Simulation summary

* 4H-SiC (P63mc), O on C's site, 4H polytype, hexagonal (h) C site, charge +1, 1 unpaired electron, no free-carrier scattering, 1e20 defects/cm³, averaged over directions: HSE06 (partly with r²SCAN force constants) + T-matrix and Boltzmann transport (remark: the same calculation in r2SCAN missed its lab check on dopants that give free carriers; the defect's scattering is probably a little low; leaves out scattering by the defect's spin or reorientation; from a small supercell, whose images affect the defect strongly) κ_lat at 300 K with the defect modeled as a pure force-constant perturbation 224 W/(m K)